{"formula": "orthorhombic CdHg2S2Se", "sg": "Cmc2_1, no. 36", "xc": "PET-MAD-S 1.6 (machine-learned potential)", "remark": "without LO-TO splitting", "ω_max(Γ) [cm^-1]": 275}